DFT results

HSE06, on the structure from r²SCANh, of the electrons alone, at long wavelengths predicts that Be2Si2AsP3 [C2] has an index of refraction calculated with HSE06 of 2.929 and a HSE06 birefringence of 0.024.
HSE06, on the structure from r²SCAN+rVV10, of the electrons alone, at long wavelengths predicts that HgTeI [C2/m] has an index of refraction calculated with HSE06 of 2.792 and a HSE06 birefringence of 0.595.